DFT results

Within RPBE, a dangling bond of Ge3≡Ge• type near the Ge(001)/HfO$_2$ interface (0.7 Å into the Ge from interface 2, the lower (001) face of Ge against HfO2, total charge 0, reaction: Ge-H + HF → Ge-F + H2) (remark: one path at one site in one model; an end point may not be fully relaxed; not checked against measurements) is found to have a relative energy of the final state (zero = neutral passivated site alone + HF gas) of -0.01 eV and a ΔE of reaction, isolated reactants to isolated products of -0.35 eV.